Calculated properties

compound, symmetry, theory, result
MnRhVO6, "P-31c, no. 163", r²SCAN+U shifted to the HSE06 gap, index of refraction at 589 nm for light polarized perpendicular to the c-axis 5.03; refractive index along the c axis at 589 nm 4.66
Tl2VCl3F, Immm, r²SCAN+U+rVV10 shifted to the HSE06 gap, a-axis refractive index at 589 nm 2.07; refractive index n_b at 589 nm 2.11; refractive index along the c axis at 589 nm 2.09
LaRhSbO6, P312, r²SCAN shifted to the HSE06 gap, index of refraction at 589 nm for light polarized perpendicular to the c-axis 2.75; refractive index along the c axis at 589 nm 2.35
Sr6BiSb2As, P21/c, r²SCAN+rVV10 shifted to the HSE06 gap, index of refraction at 11° to the a-axis for a wavelength of 589 nm 3.46; refractive index n_b at 589 nm 3.56; refractive index at 46° from [001] at a wavelength of 589 nm 3.77
Rb2HgNp3O12, "C2/m, no. 12", r²SCAN shifted to the HSE06 gap, index of refraction at 12° to the a-axis for a wavelength of 589 nm 2.05; refractive index n_b at 589 nm 2.16; refractive index at 42° from [001] at a wavelength of 589 nm 2.19
CsFeBr4, "Pnma, no. 62", r²SCAN+U+rVV10 shifted to the HSE06 gap, a-axis refractive index at 589 nm 1.95; refractive index n_b at 589 nm 1.92; refractive index along the c axis at 589 nm 1.94
K2LiMnBr5, "Cmc21, no. 36", r²SCAN+U+rVV10 shifted to the HSE06 gap, a-axis refractive index at 589 nm 1.77; refractive index n_b at 589 nm 1.77; refractive index along the c axis at 589 nm 1.78
LiBiO2, Ibam, r²SCAN+rVV10 shifted to the HSE06 gap, a-axis refractive index at 589 nm 2.30; refractive index n_b at 589 nm 2.24; refractive index along the c axis at 589 nm 2.52
PtOF2, "Pca21, no. 29", r²SCAN+rVV10 shifted to the HSE06 gap, a-axis refractive index at 589 nm 2.53; refractive index n_b at 589 nm 2.38; refractive index along the c axis at 589 nm 2.49
VO(AsO4), "Cc, no. 9", r²SCAN shifted to the HSE06 gap, refractive index at 26° from [001] at a wavelength of 589 nm 2.10; index of refraction at 53° to the a-axis for a wavelength of 589 nm 2.16; refractive index n_b at 589 nm 2.17
C6H4N10S2Zn, "C2/c, no. 15", r²SCAN+rVV10 shifted to the HSE06 gap, refractive index at 589 nm normal to the bc plane 1.79; refractive index n_b at 589 nm 1.93; refractive index along the c axis at 589 nm 2.16
C17H12BrF5N2, "P1, no. 1", r²SCAN+rVV10 shifted to the HSE06 gap, n(589 nm) at 19° from the b axis 1.60; refractive index at 13° from [001] at a wavelength of 589 nm 1.83; index of refraction at 26° to the a-axis for a wavelength of 589 nm 1.87
BaFe2F8, "C2, no. 5", r²SCAN+U shifted to the HSE06 gap, refractive index at 25° from [001] at a wavelength of 589 nm 1.57; refractive index n_b at 589 nm 1.58; index of refraction at 16° to the a-axis for a wavelength of 589 nm 1.60
KCrAlH6, "P-6m2, no. 187", r²SCAN shifted to the HSE06 gap, index of refraction at 589 nm for light polarized perpendicular to the c-axis 2.11; refractive index along the c axis at 589 nm 1.90
Tl2PaSb2Se6, "C2/m, no. 12", r²SCAN+rVV10 shifted to the HSE06 gap, refractive index at 40° from [001] at a wavelength of 589 nm 3.18; n(589 nm) at 3° from the b axis 3.40; index of refraction at 23° to the a-axis for a wavelength of 589 nm 3.53
MnAlCrO4 spinel, "Imma, no. 74", r²SCAN+U shifted to the HSE06 gap, a-axis refractive index at 589 nm 1.98; refractive index n_b at 589 nm 2.02; refractive index along the c axis at 589 nm 2.00